DFT results

r2SCAN+rVV10 predicts that Hg_Ag in AgNCO (P21/m) (1 out of 8) has a substitution energy of 1.08 eV.

optB88-vdW gives W substituting for Ta in A15 Ta3Au (Pm-3n) (1 in 24) (remark: doubtful: it includes the strain energy of another functional's geometry) a substitution energy of 0.46 eV.

AM05 gives Zn_Pt in α-Pt2Si (1 out of 16) (remark: doubtful: it includes the strain energy of another functional's geometry) a substitution energy of 1.58 eV.

PBEsol gives Hf substituting for Y in YRhZn4 (F-43m) (1 in 4) a substitution energy of 1.00 eV.

PBEsol gives Sc_Nb in CuAu-type NbIr (1 out of 16) a substitution energy of -0.22 eV.

LDA predicts that Ru_Fe in intermetallic TiFePt2 (P4/mmm) (1 out of 8) (remark: doubtful: it includes the strain energy of another functional's geometry) has a substitution energy of 0.06 eV.

LDA predicts that Cu_Cd in cadmium zinc selenide (Cd3Zn4Se7) (R3) (1 out of 6) (remark: doubtful: it includes the strain energy of another functional's geometry) has a substitution energy of 1.31 eV.

PET-OMAD-S (machine-learned potential) gives Bi_Te (site 1 of 2) in NbW3Se6Te2 (P3m1) (1 out of 6) (remark: doubtful: it includes the strain energy of another functional's geometry) a substitution energy of 0.91 eV.